Computed values

According to r2SCAN-L, Ni5Au3In4 in P3m1, #156 has a density of states within about 0.4 eV of the Fermi energy of 0.631 states/eV per atom.

According to revTPSS, Cu10AlPt in P-62m has a density of states within about 0.4 eV of the Fermi energy of 0.359 states/eV per atom.

According to rev-vdW-DF2, Si9C7 in R3m, #160 (under 2 GPa pressure) (remark: doubtful) has a density of states within about 0.4 eV of the Fermi energy of 0.229 states/eV per atom.

According to DFT (PBEsol), Ta2MoIr8Ni in P3m1, #156 has a density of states within about 0.4 eV of the Fermi energy of 0.808 states/eV per atom.

According to DFT (PBEsol), Mn2Ir5Rh5 in Pmmm (+3% shear strain between [010] and [100]) has a density of states within about 0.4 eV of the Fermi energy of 1.037 states/eV per atom, a spin polarization near EF of 22.17 %, a highest spin moment of any atom of 2.542 μB, a total energy per atom referenced to zero strain of 8.988 meV per atom and a shearing stress of 7.035 GPa.

At the HISS level, Ti4CoCu8Al3 in P4/mmm, #123 (biaxial ε∥ = +1.6%, (001) plane) (remark: doubtful: the cells may be in different spin or electronic states, so their differences needn't come from the stated change) shows a density of states within about 0.4 eV of the Fermi energy of 0.356 states/eV per atom, a spin polarization near EF of 8.23 % and a highest spin moment of any atom of 2.335 μB.

At the DFT (PBEsol) level, NiSbO2 in C222_1, #20 (treated as non-magnetic) shows a density of states within about 0.4 eV of the Fermi energy of 0.681 states/eV per atom and an E − E(FM start) of 183.6 meV per Ni atom.

At the r2SCAN meta-GGA level, NbTa3C2 in C2/m, #12 (biaxial ε∥ = +1.5%, (001) plane) shows a density of states within about 0.4 eV of the Fermi energy of 0.273 states/eV per atom, a total energy per atom referenced to zero strain of 9.360 meV per atom and an average in-plane stress (tensile positive) of 7.141 GPa.

At the r2SCAN+rVV10 level, La4IrO7 in C2/m, #12 (under 8 GPa pressure) shows a density of states within about 0.4 eV of the Fermi energy of 0.206 states/eV per atom.

According to DFT (PBEsol), RuGe3O8 in Immm, #71 (lattice parameters set to RuIr3O8 values) has a density of states within about 0.4 eV of the Fermi energy of 0.158 states/eV per atom, a spin polarization near EF of -29.37 % and a highest spin moment of any atom of 1.032 μB.

At the r2SCAN+rVV10+SOC level, Nb3Ru5Ni4 in Pmmm, #47 shows a density of states within about 0.4 eV of the Fermi energy of 0.765 states/eV per atom.

At the AM05 level, V4Ru8Ga3Si in Pmmm shows a density of states within about 0.4 eV of the Fermi energy of 0.559 states/eV per atom.

At the HSE06+D3(BJ) level, W3ZrS7Te in P3m1 shows a density of states within about 0.4 eV of the Fermi energy of 0.104 states/eV per atom.

At the r2SCAN-L level, Be8HfNb3 in Fmmm, #69 shows a density of states within about 0.4 eV of the Fermi energy of 0.404 states/eV per atom.

At the r2SCAN meta-GGA level, Zr3Sc3Rh4In6 in Amm2, #38 (under 8 GPa pressure) shows a density of states within about 0.4 eV of the Fermi energy of 0.527 states/eV per atom.

At the BEEF-vdW level, copper metagermanate in P2_1/c, #14 (biaxial ε∥ = +3%, (001) plane) shows a density of states within about 0.4 eV of the Fermi energy of 0.489 states/eV per atom.

At the DFT-LDA level, RaCrS2 in P4/nmm, #129 (treated as non-magnetic) shows a density of states within about 0.4 eV of the Fermi energy of 1.550 states/eV per atom.

According to r2SCAN meta-GGA, hexagonal Laves phase Mn2Co3Ge (biaxial ε∥ = -0.5%, (11-20) plane) has a density of states within about 0.4 eV of the Fermi energy of 0.583 states/eV per atom, a spin polarization near EF of -45.71 %, a highest spin moment of any atom of 3.888 μB, a total energy per atom referenced to zero strain of 0.626 meV per atom and an average in-plane stress (tensile positive) of -1.440 GPa.

At the DFT (PBEsol) level, Fe5Co5PtNi in Imm2, #44 (biaxial ε∥ = +0.5%, (001) plane) shows a density of states within about 0.4 eV of the Fermi energy of 0.865 states/eV per atom, a spin polarization near EF of -59.29 %, a highest spin moment of any atom of 2.879 μB, a total energy per atom referenced to zero strain of 0.184 meV per atom and an average in-plane stress (tensile positive) of 0.508 GPa.

At the BLYP level, Cd6SnS3Se4 in Cm, #8 shows a density of states within about 0.4 eV of the Fermi energy of 0.075 states/eV per atom.

At the HSE03+SOC level, NbW3Ni4Ge4 in Pm, #6 shows a density of states within about 0.4 eV of the Fermi energy of 0.326 states/eV per atom.

According to TM, V2Re2Se5Te3 in P3m1, #156 has a density of states within about 0.4 eV of the Fermi energy of 0.628 states/eV per atom and a spin polarization near EF of -4.94 %.

According to v2-sregTM, Ba2Nb5O9 in P4/mmm, #123 (biaxial ε∥ = +1.5%, (100) plane) has a density of states within about 0.4 eV of the Fermi energy of 0.202 states/eV per atom.

At the AM05 level, CoPd2PtGe8 in C2, #5 shows a density of states within about 0.4 eV of the Fermi energy of 0.341 states/eV per atom.